Formula & Space group & Method & Excess enthalpy over a mechanical mixture of Imm2 InGa$_{2}$PAs$_{2}$ and Imm2 InGa$_{2}$PSb$_{2}$ [meV per atom] \\
\hline
InGa$_{2}$PSbAs & P1 & r²SCAN & 12.07 \\